DFT results

Crystal  Space group  Method  Density [g/cm3]  Energy relative to competing phases [meV atom⁻¹]  Cohesive energy E_c [eV atom⁻¹]
Y2O2(CN2)  Immm  r²SCAN  3.52  57  6.79